First-principles data

tetragonal V3Mn2Al (P4mm) by DFT-r2SCAN -> orbital-resolved DOS at E_F for V 3d (eV⁻¹ per V atom) 0.81, orbital-resolved DOS at E_F for Mn 3d (eV⁻¹ per Mn atom) 0.44, orbital-resolved DOS at E_F for Al 3p (eV⁻¹ per Al atom) 0.15
rhombohedral Zr4TiTe8 (R-3m) by r²SCAN+rVV10 -> orbital-resolved DOS at E_F for Zr 4d (eV⁻¹ per Zr atom) 0.83, orbital-resolved DOS at E_F for Ti 3d (eV⁻¹ per Ti atom) 1.36, orbital-resolved DOS at E_F for Te 5s (eV⁻¹ per Te atom) 0.007, orbital-resolved DOS at E_F for Te 5p (eV⁻¹ per Te atom) 0.10
monoclinic Ca3Pd4Si2 (C2/m) by DFT-r2SCAN -> orbital-resolved DOS at E_F for Ca 3d (eV⁻¹ per Ca atom) 0.29, orbital-resolved DOS at E_F for Pd 4d (eV⁻¹ per Pd atom) 0.22, orbital-resolved DOS at E_F for Si 3p (eV⁻¹ per Si atom) 0.70
SnSbSe4 (P2/m) by r²SCAN+rVV10 -> orbital-resolved DOS at E_F for Sn 5s (eV⁻¹ per Sn atom) 0.037, orbital-resolved DOS at E_F for Sn 5p (eV⁻¹ per Sn atom) 0.019, orbital-resolved DOS at E_F for Sb 5s (eV⁻¹ per Sb atom) 0.43, orbital-resolved DOS at E_F for Sb 5p (eV⁻¹ per Sb atom) 0.030, orbital-resolved DOS at E_F for Se 4p (eV⁻¹ per Se atom) 0.40
Cu2Ag4Au5 (Pbam) by DFT-r2SCAN -> orbital-resolved DOS at E_F for Cu 3d (eV⁻¹ per Cu atom) 0.098, orbital-resolved DOS at E_F for Ag 4d (eV⁻¹ per Ag atom) 0.039, orbital-resolved DOS at E_F for Au 5d (eV⁻¹ per Au atom) 0.072
tetragonal Ca2Pt4Al3Si (P-4m2) by DFT-r2SCAN -> orbital-resolved DOS at E_F for Ca 3d (eV⁻¹ per Ca atom) 0.47, orbital-resolved DOS at E_F for Pt 5d (eV⁻¹ per Pt atom) 0.22, orbital-resolved DOS at E_F for Al 3p (eV⁻¹ per Al atom) 0.46, orbital-resolved DOS at E_F for Si 3p (eV⁻¹ per Si atom) 0.54
orthorhombic BaNiPu2S4 (Cmcm) by DFT-r2SCAN -> orbital-resolved DOS at E_F for Ba 5d (eV⁻¹ per Ba atom) 0.021, orbital-resolved DOS at E_F for Ni 3d (eV⁻¹ per Ni atom) 0.097, orbital-resolved DOS at E_F for Pu 6d (eV⁻¹ per Pu atom) 0.033, orbital-resolved DOS at E_F for Pu 5f (eV⁻¹ per Pu atom) 0.33, orbital-resolved DOS at E_F for S 3p (eV⁻¹ per S atom) 0.012
monoclinic NiPdSb6 (C2/m) by r²SCAN+rVV10 -> orbital-resolved DOS at E_F for Ni 3d (eV⁻¹ per Ni atom) 0.78, orbital-resolved DOS at E_F for Pd 4d (eV⁻¹ per Pd atom) 0.40, orbital-resolved DOS at E_F for Sb 5s (eV⁻¹ per Sb atom) 0.11, orbital-resolved DOS at E_F for Sb 5p (eV⁻¹ per Sb atom) 0.44
Y2NiPt4Ga3 (P-4m2) by DFT-r2SCAN -> orbital-resolved DOS at E_F for Y 4d (eV⁻¹ per Y atom) 0.57, orbital-resolved DOS at E_F for Ni 3d (eV⁻¹ per Ni atom) 0.92, orbital-resolved DOS at E_F for Pt 5d (eV⁻¹ per Pt atom) 0.22, orbital-resolved DOS at E_F for Ga 4s (eV⁻¹ per Ga atom) 0.062, orbital-resolved DOS at E_F for Ga 4p (eV⁻¹ per Ga atom) 0.37
tetragonal Ni9InGa2 (P4/mmm) by DFT-r2SCAN -> orbital-resolved DOS at E_F for Ni 3d (eV⁻¹ per Ni atom) 0.62, orbital-resolved DOS at E_F for In 5s (eV⁻¹ per In atom) 0.13, orbital-resolved DOS at E_F for In 5p (eV⁻¹ per In atom) 0.14, orbital-resolved DOS at E_F for Ga 4s (eV⁻¹ per Ga atom) 0.11, orbital-resolved DOS at E_F for Ga 4p (eV⁻¹ per Ga atom) 0.14
monoclinic Rh5Ir2Pt5 (C2/m) by DFT-r2SCAN -> orbital-resolved DOS at E_F for Rh 4d (eV⁻¹ per Rh atom) 1.70, orbital-resolved DOS at E_F for Ir 5d (eV⁻¹ per Ir atom) 1.48, orbital-resolved DOS at E_F for Pt 5d (eV⁻¹ per Pt atom) 1.08
rhombohedral Rb4Sc3PaSe8 (R-3m) by r²SCAN+rVV10 -> orbital-resolved DOS at E_F for Sc 3d (eV⁻¹ per Sc atom) 1.49, orbital-resolved DOS at E_F for Pa 6d (eV⁻¹ per Pa atom) 1.03, orbital-resolved DOS at E_F for Pa 5f (eV⁻¹ per Pa atom) 2.46, orbital-resolved DOS at E_F for Se 4p (eV⁻¹ per Se atom) 0.057
orthorhombic FeCu5 (Amm2) by DFT-r2SCAN -> orbital-resolved DOS at E_F for Fe 3d (eV⁻¹ per Fe atom) 1.14, orbital-resolved DOS at E_F for Cu 3d (eV⁻¹ per Cu atom) 0.12
orthorhombic LaCo5Ga7 (Imm2) by DFT-r2SCAN -> orbital-resolved DOS at E_F for La 5d (eV⁻¹ per La atom) 0.32, orbital-resolved DOS at E_F for La 4f (eV⁻¹ per La atom) 0.062, orbital-resolved DOS at E_F for Co 3d (eV⁻¹ per Co atom) 0.64, orbital-resolved DOS at E_F for Ga 4s (eV⁻¹ per Ga atom) 0.031, orbital-resolved DOS at E_F for Ga 4p (eV⁻¹ per Ga atom) 0.16
tetragonal BaNiPtGe2 (I-4m2) by DFT-r2SCAN -> orbital-resolved DOS at E_F for Ba 5d (eV⁻¹ per Ba atom) 0.44, orbital-resolved DOS at E_F for Ni 3d (eV⁻¹ per Ni atom) 0.75, orbital-resolved DOS at E_F for Pt 5d (eV⁻¹ per Pt atom) 0.38, orbital-resolved DOS at E_F for Ge 4s (eV⁻¹ per Ge atom) 0.054, orbital-resolved DOS at E_F for Ge 4p (eV⁻¹ per Ge atom) 0.47
tetragonal TiV2Cu (P4mm) by DFT-r2SCAN -> orbital-resolved DOS at E_F for Ti 3d (eV⁻¹ per Ti atom) 0.98, orbital-resolved DOS at E_F for V 3d (eV⁻¹ per V atom) 1.03, orbital-resolved DOS at E_F for Cu 3d (eV⁻¹ per Cu atom) 0.19